First-principles data

According to HSE06, stannite Cu2ZnSiTe4 [I-42m] has a calculated smallest direct gap of 1.11 eV and a calculated band-gap energy (incl. SOC) of 0.80 eV. Experimentally, it has a band gap of 1.47 eV (stannite, 300 K, direct).